DFT results

| Formula | Symmetry | Theory | Result |
|---|---|---|---|
| Cs2NaGaCl6 | P-3m1 | r2SCAN+rVV10 | average Bader charge of Cs 0.88 e; average Bader charge of Na 0.87 e; average Bader charge of Ga 1.68 e; average Bader charge of Cl -0.72 e |
| Au4ScSi2 | Cmmm | DFT (r2SCAN) | average Bader charge of Sc 1.68 e; average Bader charge of Au -0.70 e; average Bader charge of Si 0.56 e |
| Ga5PdY3 | P-62m | DFT (r2SCAN) | average Bader charge of Y 1.59 e; average Bader charge of Pd -1.21 e; average Bader charge of Ga -0.71 e |
| TlSb4F13 | I-4 | DFT (r2SCAN) | average Bader charge of Tl 0.94 e; average Bader charge of Sb 2.24 e; average Bader charge of F -0.76 e |
| ZrTeS | P3m1 | r2SCAN+rVV10 | average Bader charge of Zr 1.96 e; average Bader charge of Te -0.81 e; average Bader charge of S -1.15 e |
| Ni2Y6Ge | Immm | DFT (r2SCAN) | average Bader charge of Y 1.10 e; average Bader charge of Ni -2.10 e; average Bader charge of Ge -2.37 e |
| V4PdS8 | P63/mmc | DFT (r2SCAN) | average Bader charge of Pd 0.49 e; average Bader charge of V 1.45 e; average Bader charge of S -0.79 e |
| SnMnBiO6 | Pc | r2SCAN+U | average Bader charge of Bi 2.63 e; average Bader charge of Mn 1.92 e; average Bader charge of Sn 2.60 e; average Bader charge of O -1.19 e |
| GaCoPu | P-62m | DFT (r2SCAN) | average Bader charge of Pu 1.03 e; average Bader charge of Co -0.75 e; average Bader charge of Ga -0.28 e |
| β-trilithium tantalate | - | DFT (r2SCAN) | average Bader charge of Li 0.90 e; average Bader charge of Ta 2.93 e; average Bader charge of O -1.41 e |
| CsPaO3 | Pm-3m | DFT (r2SCAN) | average Bader charge of Cs 0.82 e; average Bader charge of Pa 2.95 e; average Bader charge of O -1.26 e |
| In2Sr2Ba | P4/mbm | DFT (r2SCAN) | average Bader charge of Ba 1.02 e; average Bader charge of Sr 1.20 e; average Bader charge of In -1.71 e |
| La2Co2In | Cmmm | DFT (r2SCAN) | average Bader charge of La 1.30 e; average Bader charge of Co -0.83 e; average Bader charge of In -0.94 e |
| InSr3As3 | Cmce | r2SCAN+rVV10 | average Bader charge of Sr 1.44 e; average Bader charge of In 0.54 e; average Bader charge of As -1.62 e |
| C14H20N2NiO8S2 | P-1 | r2SCAN+rVV10 | average Bader charge of N -1.33 e; average Bader charge of H 0.31 e; average Bader charge of Ni 1.33 e; average Bader charge of C 0.35 e; average Bader charge of O -1.26 e; average Bader charge of S 0.16 e |
| Sc8CN3S4 | R-3m | DFT (r2SCAN) | average Bader charge of Sc 1.74 e; average Bader charge of C -2.24 e; average Bader charge of N -1.98 e; average Bader charge of S -1.44 e |
| Pd8Ge2As | C2/m | DFT (r2SCAN) | average Bader charge of Pd -0.15 e; average Bader charge of Ge 0.52 e; average Bader charge of As 0.16 e |
| IrPt4 | R-3m | DFT (r2SCAN) | average Bader charge of Ir 0.11 e; average Bader charge of Pt -0.03 e |
| NASICON NTP | - | DFT (r2SCAN) | average Bader charge of Na 0.91 e; average Bader charge of Ti 2.48 e; average Bader charge of P 3.91 e; average Bader charge of O -1.47 e |
| MnCa3P3 | Imm2 | DFT (r2SCAN) | average Bader charge of Ca 1.43 e; average Bader charge of Mn 0.74 e; average Bader charge of P -1.68 e |
| HfAg2F6 | C2/c | DFT (r2SCAN) | average Bader charge of Ag 0.82 e; average Bader charge of Hf 2.91 e; average Bader charge of F -0.76 e |
| Zn10Ni2Y | Cmcm | DFT (r2SCAN) | average Bader charge of Y 1.66 e; average Bader charge of Ni -0.50 e; average Bader charge of Zn -0.07 e |
| IrBi2LiO6 | P21/c | DFT (r2SCAN) | average Bader charge of Li 0.91 e; average Bader charge of Bi 1.97 e; average Bader charge of Ir 1.94 e; average Bader charge of O -1.13 e |
| ZnCaSr | P4/nmm | DFT (r2SCAN) | average Bader charge of Sr 0.97 e; average Bader charge of Ca 1.14 e; average Bader charge of Zn -2.11 e |